Computed values

In2Se3-up/PbI$_{2}$ bilayer by HSE06 with r2SCAN's spin-orbit shift -> calculated bandgap of PbI$_{2}$ 2.54 eV, calculated bandgap of In$_{2}$Se$_{3}$-up 1.50 eV
WTeS on MoSeTe by HSE06 with r2SCAN's spin-orbit shift -> calculated bandgap of MoSeTe 1.59 eV, calculated bandgap of WTeS 1.65 eV
ZnPS$_{3}$/phosphorene bilayer by HSE06 with r2SCAN's spin-orbit shift -> calculated bandgap of phosphorene 1.55 eV, calculated bandgap of ZnPS$_{3}$ 3.43 eV
PtTe$_{2}$/WSSe bilayer by HSE06 with r2SCAN's spin-orbit shift -> calculated bandgap of WSSe 1.90 eV, calculated bandgap of PtTe$_{2}$ 0.646 eV
arsenene/GeH bilayer by HSE06 with r2SCAN's spin-orbit shift -> calculated bandgap of GeH 1.95 eV, calculated bandgap of arsenene 2.12 eV
HfSe$_{3}$/PtS$_{2}$ bilayer by HSE06 with r2SCAN's spin-orbit shift -> calculated bandgap of PtS$_{2}$ 2.62 eV, calculated bandgap of HfSe$_{3}$ 1.05 eV
PtTeSe/Sb$_{2}$Te$_{3}$ bilayer by HSE06 with r2SCAN's spin-orbit shift -> calculated bandgap of Sb$_{2}$Te$_{3}$ 0.718 eV, calculated bandgap of PtTeSe 1.13 eV
CdPSe$_{3}$/ZrS$_{2}$ bilayer by HSE06 with r2SCAN's spin-orbit shift -> calculated bandgap of ZrS$_{2}$ 1.98 eV, calculated bandgap of CdPSe$_{3}$ 2.37 eV